Computed values

- rhombohedral CaY$_{2}$BiO$_{6}$ (R3): DFT-r2SCAN Pugh's ductility index (B/G) 2.28, longitudinal sound velocity v$_{L}$ 5.74 km/s, sound velocity v$_{T}$ (shear mode) 3.02 km/s, mean sound velocity v$_{m}$ 3.38 km/s, Θ$_{D}$ 409 K, minimum lattice thermal conductivity 1.1 W/m·K
- Rb3P (P63/mmc): r2SCAN+rVV10 V$_{zz}$ at the P nucleus 0.79 ×10²¹ V/m², P quadrupolar asymmetry parameter η$_{Q}$ 0.00
- monoclinic TcOCl$_{2}$ (C2/m): DFT-HSE06 computed minimum direct energy gap 1.29 eV
- hexagonal Y$_{3}$Mg$_{3}$RhPt$_{2}$ (P$\bar{6}$2m): DFT-r2SCAN average volume per atom 21.1 Å^3/atom
- Sc2Ag2CeS6 (#12): DFT-r2SCAN V$_{zz}$ at the Ag nucleus -8.93 ×10²¹ V/m², Ag quadrupolar asymmetry parameter η$_{Q}$ 0.52, V$_{zz}$ at the Ce nucleus 10.3 ×10²¹ V/m², Ce quadrupolar asymmetry parameter η$_{Q}$ 0.25, V$_{zz}$ at the Sc nucleus 1.06 ×10²¹ V/m², Sc quadrupolar asymmetry parameter η$_{Q}$ 0.37
- Sr4AsSe2I (P2/m): r2SCAN+rVV10 shifted to the HSE06 gap refractive index in the long-wavelength limit 2.36, ε$_{∞}$ 5.56, RI at 589 nm 2.64, birefringence Δn at long wavelengths 0.055, birefringence (λ = 589 nm) 0.218, photon energy hν at the 1 per micron onset of direct absorption 1.59 eV
- tetragonal La$_{8}$NiIr$_{5}$ (I$\bar{4}$): DFT-r2SCAN lanthanum 5d density of states at the Fermi energy per eV per lanthanum atom 0.52, lanthanum 4f density of states at the Fermi energy per eV per lanthanum atom 0.056, nickel 3d density of states at the Fermi energy per eV per nickel atom 0.18, iridium 5d density of states at the Fermi energy per eV per iridium atom 0.18
- C16H18Cu3N2O18P4 (P-1): r2SCAN+rVV10 shifted to the HSE06 gap photon energy hν at the 1 per micron onset of direct absorption 4.20 eV, computed optical absorption onset relative to E$_{g}$ 0.15 eV, photon energy hν at the 10 per micron onset of direct absorption 4.26 eV, α$_{direct}$ at λ = 589 nm 0.00 per μm, photovoltaic efficiency limit of a 0.5 μm film from direct optical transitions 0.0 %
- tetragonal Nb$_{4}$Rh$_{5}$Bi$_{5}$ (I$\bar{4}$): DFT-r2SCAN average volume per atom 21.9 Å^3/atom
- Fr2GaF5 (P4/mmm): r2SCAN shifted to the HSE06 gap refractive index in the long-wavelength limit 1.48, ε$_{∞}$ 2.20, RI at 589 nm 1.49, birefringence Δn at long wavelengths 0.008, birefringence (λ = 589 nm) 0.008, ν$_{d}$ 83
- orthorhombic Ti$_{6}$Pd$_{5}$Pt (Cmmm): DFT-r2SCAN N(E$_{F}$) including spin-orbit coupling 0.78 per eV per atom
- BaFe2In9 (P6/mmm): DFT-r2SCAN Fermi-level density of states 0.32 per eV per atom